1. Ti$_4$VN$_5$ [R$\bar{3}$m], +0.75% biaxial strain in the (11-20) plane: DFT-LDA density of states within about 0.2 eV of the Fermi energy 0.468 states/eV per atom
2. Hf2ZrTaSe8, sheet: WC density of states within about 0.2 eV of the Fermi energy 0.306 states/eV per atom
3. Te [Pm-3m]: DFT-LDA density of states within about 0.2 eV of the Fermi energy 0.534 states/eV per atom, mean Fermi velocity ⟨v$_F$⟩ 16.39 10⁵ m/s
4. Hg4Sb [R-3m], at 3 GPa: DFT (PBEsol) density of states within about 0.2 eV of the Fermi energy 0.364 states/eV per atom
5. ordered W$_{0.5}$Mo$_{0.5}$ [Amm2], -0.75% uniaxial strain along [010]: DFT (PBEsol) density of states within about 0.2 eV of the Fermi energy 0.546 states/eV per atom, energy difference ΔE with respect to the unstrained lattice 1.228 meV per atom, σ (uniaxial, tension positive) -3.134 GPa
6. Ta$_2$TiVC$_4$ [P2/m]: DFT (PBE) density of states within about 0.2 eV of the Fermi energy 0.408 states/eV per atom
7. Ru$_2$Co [C2/c]: DFT (PBE) density of states within about 0.2 eV of the Fermi energy 1.051 states/eV per atom
8. RuNi$_3$Ge$_4$ [Pm], +1.2% uniaxial strain along [001]: r2SCAN meta-GGA density of states within about 0.2 eV of the Fermi energy 0.250 states/eV per atom
9. B2 MgAg: DFT (PBE) density of states within about 0.2 eV of the Fermi energy 0.294 states/eV per atom, mean Fermi velocity ⟨v$_F$⟩ 12.78 10⁵ m/s
10. CaCu2Ge2 [I4/mmm]: WC density of states within about 0.2 eV of the Fermi energy 0.307 states/eV per atom
11. ordered Ag$_3$P$_{0.5}$As$_{0.5}$ [P$\bar{6}$m2]: r2SCAN meta-GGA density of states within about 0.2 eV of the Fermi energy 0.147 states/eV per atom
12. Cu$_2$ZnSiO$_4$ [P$\bar{3}$m1]: optB88-vdW density of states within about 0.2 eV of the Fermi energy 0.363 states/eV per atom
13. KZn₂Ga₂ [P4/nmm]: PW91 density of states within about 0.2 eV of the Fermi energy 0.458 states/eV per atom
14. RuRhCo$_2$ [Cmmm], -0.8% biaxial strain in the (001) plane: r2SCAN+rVV10 density of states within about 0.2 eV of the Fermi energy 1.064 states/eV per atom, mean Fermi velocity ⟨v$_F$⟩ 3.324 10⁵ m/s, spin polarization near the Fermi level -18.72 %, maximum atom-resolved spin moment 2.067 μB
15. AgGaO$_2$ (silver gallate) [I$\bar{4}$2d]: DFT (PBEsol) (remark: doubtful) density of states within about 0.2 eV of the Fermi energy 0.039 states/eV per atom
16. SnGeSi [Imm2], +1.6% biaxial strain in the (100) plane, other dimensions held: DFT (PBEsol) density of states within about 0.2 eV of the Fermi energy 0.105 states/eV per atom, energy difference ΔE with respect to the unstrained lattice 5.474 meV per atom, mean in-plane stress σ$_∥$ (positive = tensile) 2.232 GPa
17. TiAu$_2$ [I4/mmm]: DFT (PBE) density of states within about 0.2 eV of the Fermi energy 0.569 states/eV per atom, mean Fermi velocity ⟨v$_F$⟩ 2.193 10⁵ m/s, spin polarization near the Fermi level 37.73 %, maximum atom-resolved spin moment 0.221 μB
18. NbWS$_2$Se$_2$ [P3m1]: DFT-LDA density of states within about 0.2 eV of the Fermi energy 0.468 states/eV per atom
19. In$_2$NP [P3m1]: DFT-LDA density of states within about 0.2 eV of the Fermi energy 0.127 states/eV per atom
20. TiCr3Al2C2 [P3m1], +3.38% shear strain between [1-100] and [11-20]: DFT-LDA density of states within about 0.2 eV of the Fermi energy 0.616 states/eV per atom
21. CaAlMn$_2$Bi$_4$ [Pmm2], on the lattice of CaMgMn2Bi4: DFT (PBEsol) (remark: doubtful) density of states within about 0.2 eV of the Fermi energy 0.619 states/eV per atom
22. Sn2Pb3Si3 [Pm], -2.4% biaxial strain in the (001) plane, other dimensions held: DFT (PBE) density of states within about 0.2 eV of the Fermi energy 0.394 states/eV per atom, mean in-plane stress σ$_∥$ (positive = tensile) -2.130 GPa
23. Pd (palladium) [Fm$\bar{3}$m]: LAK density of states within about 0.2 eV of the Fermi energy 2.193 states/eV per atom, mean Fermi velocity ⟨v$_F$⟩ 2.591 10⁵ m/s, Drude ħω_p (rms average over x, y and z) 6.546 eV, direction-averaged ρλ 5.219 10⁻¹⁶ Ω m² [experiment: plasma energy = 6.5 eV (crystalline, Drude fit)]
24. Co$_2$PdNi$_2$ [R$\bar{3}$m]: DFT (PBEsol) density of states within about 0.2 eV of the Fermi energy 1.234 states/eV per atom, spin polarization near the Fermi level -72.74 %, maximum atom-resolved spin moment 1.763 μB